Computed values

* monoclinic ZrO2 (space group P21/c), Ta on Zr's site next to interstitial H, charge 0: r2SCAN Bader charge of O (one atom 3.7 Å from the defect's centre) -1.36 e, Bader charge of Zr (mean over 2 atoms 3.8 Å from the defect's centre) 2.66 e, Bader charge of O (one atom 4.4 Å from the defect's centre) -1.36 e
* amorphous indium-gallium oxide (1:1 In:Ga), O atom (bonded to 1 In and 2 Ga; to 1 In and 3 Ga without the defect; 3.75 Å from the defect) at an O vacancy holding two H (charge +2; as one H on metal and a hydroxyl; the missing O was bonded to 3 In and 1 Ga; nearest metals In at 2.0 Å, In at 2.2 Å, Ga at 2.4 Å, In at 2.8 Å and In at 3.8 Å): HSE06 on r2SCAN geometries (remark: such values missed their lab check; a learned potential made the glass) quadrupole coupling C_Q of ¹⁷O 4.66 MHz
* cubic SrTiO<sub>3</sub>, scandium-on-strontium substitution (ScSr): HSE06 (remark: a further charge may be stable; this method missed its lab check) highest stable charge 1 e, lowest stable charge 0.00 e
* bixbyite In2O3 (space group Ia-3), Ag on In's site, on the In site with 6 O neighbours at a mean 2.19 Å, net spin 0 μB at charge 0 and 1 μB at charge -1: r2SCAN (remark: this method missed its lab check) transition level above valence band (0/-1) 1.46 eV, transition level below conduction band (0/-1) 0.21 eV
* a-In–Ga–Zn–O with cation ratio In:Ga:Zn = 2:1:3, O atom (bonded to 3 In and 1 Zn; 2.85 Å from the defect) at an O vacancy holding one H (charge +1; as H on metal; the missing O was bonded to 2 In and 2 Zn; nearest metals Zn at 1.8 Å, In at 2.0 Å, In at 2.5 Å, Zn at 2.7 Å and In at 3.5 Å): LAK on r2SCAN geometries (remark: such values missed their lab check; a learned potential made the glass) quadrupole coupling C_Q of ¹⁷O 1.71 MHz
* aqueous cleavage of the Si-O bond of Si(CH3)(OH)2-OSiH3 (a cluster model of a low-k organosilicate) by water (helped by acetic acid), with 3 extra explicit water molecules and 1 M etchant, via an associative route: ωB97M-V/C-PCM//B3LYP-D4 (remark: this method missed its lab check; the change with temperature is unreliable) log10 of the Eyring rate per bond in s⁻¹ (80 °C, 1 mol/L of etchant) -3.2
* WSe<sub>2</sub>, recoiling Se atom, 2H stacking, CN = 3 (W), N = 150 atoms, T = 0 K, lattice from r2SCAN+rVV10, recoil tilted ~3° from [000-1], 128° from the vector to a bonded atom, impact parameter b = 0.2 Å for the W 4.9 Å downrange: r2SCAN molecular dynamics (remark: not checked against measurements; from the kinematics of one head-on collision with a free atom) minimum Xe ion energy to give the threshold recoil (for any lasting damage) 47.8 eV, minimum electron energy to give the threshold recoil (for any lasting damage) 871 keV
* gaseous V(vinyl)Cl3, name: trichloro(vinyl)vanadium: binary-encounter-Bethe (BEB) theory on G0W0 levels//ωB97X-D3(BJ) (remark: not checked against measurements) total electron-impact ionization cross section at 70 eV 18.8 Å², total electron-impact ionization cross section at 100 eV 18.2 Å², total electron-impact ionization cross section at 200 eV 14.4 Å², total electron-impact ionization cross section at 500 eV 8.40 Å², total electron-impact ionization cross section at 1000 eV 5.09 Å²
* monoclinic HfO<sub>2</sub>, magnesium-on-hafnium substitution (MgHf), +1 charge state with 1 unpaired spin, without phonon-carrier scattering, isotropic average: PBEsol (partly with r2SCAN force constants) + T-matrix and Boltzmann transport (remark: the same calculation in r2SCAN missed its lab check on dopants that give free carriers; the defect's scattering is probably a little low; leaves out scattering by the defect's spin or reorientation; the host's anharmonic force constants fit less well than usual; rough, as a distortion around the defect is nearly unstable) lattice thermal conductivity at 300 K (1e17 defects/cm³) 13.1 W/(m K), lattice thermal conductivity at 300 K (1e18 defects/cm³) 13.0 W/(m K), lattice thermal conductivity at 300 K (1e19 defects/cm³) 12.0 W/(m K), lattice thermal conductivity at 300 K (1e20 defects/cm³) 8.04 W/(m K), lattice thermal conductivity at 300 K (1e21 defects/cm³) 3.44 W/(m K)
* H-passivated Ge(100)-(2×1), one H per dimer atom, with 18.8 O per nm² adsorbed, reaction 1/2 O2(g) → O(surface), cell area 1.28 nm²: RPBE//r2SCAN+rVV10 (remark: r2SCAN+rVV10 missed its lab check on metals; a rebuilt layer, which a real surface needn't reach) mean reaction energy (from zero up to this coverage) -2.28 eV, mean reaction energy (from 12.5 per nm² up to this coverage) -2.13 eV
* zircon-type HfSiO<sub>4</sub>, bismuth-on-hafnium substitution (BiHf), charge 0, spin 1/2, about D2d symmetry, nucleus: O with 1 Si at 1.62 Å and 2 Hf at 2.09 to 2.29 Å, 4.57 Å from the atom with the most spin, mean of 4 alike: r2SCAN on HSE06 geometries net spin on the atom (in its Voronoi cell) 0.018 electrons
* hydroxyl-covered (0001) face of alpha-Al<sub>2</sub>O<sub>3</sub> with 15.3 bridged OH groups/nm², band of the rock of CH3 bonded to N (the 3rd highest in wavenumber of 3 such; 2 modes per cell) at the reacting site before the step O-H* + O-SiMe2(NMe2)* → (O)2SiMe2* + HNMe2 (earlier: SiMe2(NMe2)2 binds at O-H and loses NMe2 as HNMe2), simulation cell of 1.4 nm²: PBEsol (remark: not checked against measurements) infrared intensity (per cell, field normal to the surface) 0.0 km/mol
* otherwise clean 2×2 reconstruction of the GaAs(111)A face, reaction Cl* + H* → HCl(g) (recombinative desorption) at two bonded surface atoms (Ga-Cl and As-H), surface supercell of 1.66 nm²: r2SCAN+rVV10 Cl-H distance at the transition state (a bond that the reaction forms) 1.65 Å, As-H distance at the transition state (a bond that the reaction breaks) 1.74 Å, Ga-Cl distance at the transition state (a bond that the reaction breaks) 2.48 Å, lower bound on the transition state's imaginary frequency 635 cm-1
* bare Ir(111), band of the Ir-O stretch of O bonded to C and Ir (one mode per cell) at the reacting site before the step OMe* + H* → MeOH (earlier: MeOH dissociates at a bond to H), 1.0 nm² cell: r2SCAN+rVV10 (remark: such values missed their lab check in r2SCAN+rVV10) harmonic wavenumber 506 cm-1, harmonic wavenumber with D in place of H 488 cm-1
* cubic Y<sub>2</sub>O<sub>3</sub>, silicon-on-yttrium substitution neighboring a nitrogen-on-oxygen substitution (SiY–NO), charge 0, C1 symmetry, local vibrational mode: the 2nd highest of 4, mainly a stretch of O-Si: r2SCAN (remark: its lab check passed, but had no case like this) isotope shift of the harmonic wavenumber (¹⁵N in place of ¹⁴N at the defect's N) -0.6 cm-1, isotope shift of the harmonic wavenumber (³⁰Si in place of ²⁸Si at the defect's Si) -4.0 cm-1, isotope shift of the harmonic wavenumber (¹⁸O in place of ¹⁶O at an O 1.72 Å from the defect's Si) -23.4 cm-1
* transition structure for formation of WH<sub>3</sub>Cl<sub>3</sub> and SiH<sub>3</sub>Cl via gas-phase ligand exchange of WH<sub>2</sub>Cl<sub>4</sub> with SiH<sub>4</sub>, via the spin-singlet route: ωB97X-D3(BJ) Si-Cl distance (forming bond) 2.62 Å, Si-Cl Mayer bond order (forming bond) 0.34
* the reaction SiH2F2* → SiH2F* + F* on Si-terminated HfSi(210) (axes b < c < a): r2SCAN+rVV10//rev-vdW-DF2 (remark: not checked against measurements) reaction energy (each species adsorbed separately) 0.01 eV
* (0001) surface of GaN, three quarters of its topmost gallium atoms capped by OH and the remainder by H<sub>2</sub>O, after exchanging 8.6 OH per square nanometer for chlorine, reaction OH(surface) + HCl(g) → Cl(surface) + H2O(g), cell area 1.05 nm²: RPBE//r2SCAN+rVV10 (remark: not checked against measurements; a rebuilt layer, which a real surface needn't reach; the polar slab has an unscreened field; the starting surface has a lower form) mean reaction energy (from zero up to this coverage) -0.30 eV, mean reaction energy (from 5.7 per nm² up to this coverage) 0.20 eV
* amorphous gallium-zinc oxide (1:5 Ga:Zn), O atom (bonded to 1 Ga and 3 Zn; 2.99 Å from the defect) at an O vacancy (charge 0; the missing O was bonded to 1 Ga and 2 Zn; nearest metals Ga at 1.5 Å, Zn at 1.5 Å, Zn at 1.8 Å, Ga at 3.1 Å and Zn at 3.2 Å): r2SCAN (remark: not checked against measurements; a learned potential made the glass; with the core hole its sign may differ) initial-state O 1s binding-energy shift (relative to its element's mean in the defect-free film) 0.19 eV, initial-state O 1s binding-energy shift (relative to the same atom without the defect) -0.15 eV
* monoclinic Ga<sub>2</sub>O<sub>3</sub>, calcium-on-gallium substitution neighboring an aluminum-on-gallium substitution (CaGa–AlGa), charge 0, spin 1/2, on the Ga site with 6 O at a mean 2.00 Å and the Ga site with 6 O at a mean 2.00 Å, about C1 symmetry, nucleus: Ga with 4 O at 1.81 to 1.92 Å, 1.92 Å from the atom with the most spin: DD-PBE0 on HSE06 geometries quadrupole coupling eQVzz/h of ⁶⁹Ga 40.2 MHz, net spin on the atom (in its Voronoi cell) -0.005 electrons
* substitutional V on the Ta site in amorphous Ta<sub>39</sub>Al<sub>14</sub>N<sub>47</sub>, sample mean, one value per site: PBEsol on r2SCAN geometries (remark: not checked against measurements; a learned potential made the glass) substitution energy (against bulk V and bulk Ta) 0.35 eV
* TaC (space group Fm-3m), free-standing 2.97 nm thick (111) film, 23 atomic layers, both faces Ta-terminated, 300 K, current along [10-1], by projection on atomic spheres: r2SCAN share of the ballistic conductance (layer 1 from the top, Ta) 8.3 %, share of the ballistic conductance (layer 2 from the top, C) 0.6 %, share of the ballistic conductance (layer 3 from the top, Ta) 3.5 %, share of the ballistic conductance (layer 4 from the top, C) 1.3 %, share of the ballistic conductance (layer 5 from the top, Ta) 6.8 %, share of the ballistic conductance (layer 6 from the top, C) 1.6 %
* polar orthorhombic (Pca21) Hf<sub>0.5</sub>Zr<sub>0.5</sub>O<sub>2</sub> with Ba on 6.25% of the cation sites and W on 6.25% of the cation sites, zero stress, single Hf<sub>14</sub>Zr<sub>14</sub>Ba<sub>2</sub>W<sub>2</sub>O<sub>64</sub> SQS, single domain, axis 1 ∥ long axis, axis 3 ∥ P (fluorite reference): r2SCAN+rVV10 (remark: not checked against measurements) piezoelectric constant d33,f of a clamped film (along c) -7.10 pm/V
* cubic MgO (space group Fm-3m), oxygen self-interstitial (O<sub>i</sub>), charge 0, D3d symmetry, local vibrational mode: the only one, mainly a stretch of O-O: RPBE at r2SCAN's lattice (remark: its lab check passed, but had no case like this) harmonic wavenumber 1082 cm-1